| Formula | Symmetry | System | Functional | Remark | Result |
|---|---|---|---|---|---|
| HfMgLu2O6 | P21/c | - | HSE06 hybrid DFT | - | calculated band gap 6.7 eV |
| Co3NiIr2 | Pm | - | r2SCAN meta-GGA | - | net magnetic moment 1.3 μB per atom |
| La2BiN | R-3m | - | r²SCAN+rVV10 | the magnetic order is undecided | largest atomic moment 0.02 μB; magnetisation 0.02 T; size of the spin polarisation at Fermi level 9 % |
| MoSb2O8 | P-1 | - | HSE06 hybrid DFT | - | calculated least direct gap 1.99 eV |
| TaAlPb2O6 | Fm-3m | - | r2SCAN meta-GGA | - | electronic permittivity by r2SCAN 5.87 |
| PbSO4F2 | P21/c | - | r²SCAN+rVV10 | - | electrons' distance to the next band at their edge 0.65 eV; holes' least distance to the next band, among the states near their edge 0.00 eV; hole mass in the lightest direction 2.38 mₑ; distance from the holes' edge to the other spin's 0.00 eV; holes' distance to the next band at their edge 0.00 eV |
| La8K2O8Te5 | I4/mmm | - | r2SCAN meta-GGA | - | volume 24 Å³ per atom |
| In2CaSe4(121) slab | Fddd | - | r²SCAN+rVV10 | - | surface energy 0.5 J/m² |
| CuAg3Na20Ge8Se28 | P2 | - | HSEsol | - | net magnetic moment 0.0 μB per atom |
| Cd3Cs2Te4 | Ibam | Sb substituting for Te | r²SCAN+rVV10, against HSE06's band edges | - | defect's donor level, below the conduction-band bottom 1.77 eV; defect's acceptor level, above the valence-band top 0.85 eV; defect's deepest level, from the nearer band edge 0.85 eV; peak energy of the acceptor's emission 1.23 eV; defect's classical barrier to capture 0.90 eV |
| ZrU2O4Cl8 | P-1 | - | r2SCAN meta-GGA | - | shear modulus 11 GPa; Young's modulus 27 GPa |
| ZnSr6Ba23O30 | P1 | compare: mixture | LDA against the same mixture relaxed again | - | energy in LDA above the mixture of its competing phases 36 meV per atom |
| BeFeSi(110) slab | I4mm | spin polarisation off | r2SCAN meta-GGA | - | work function 4.5 eV |
| HgSO4 | Pmn21 | - | r²SCAN+rVV10 | - | net magnetic moment 0.0 μB per atom |
| MgCdAs4 | F222 | (101) surface | r2SCAN meta-GGA | - | ionization potential 4.8 eV |
| HfMgAs2 | P3m1 | - | r2SCAN meta-GGA | - | density 6.32 g/cm³; energy above competing phases 119 meV/atom; cohesive energy 4.30 eV/atom |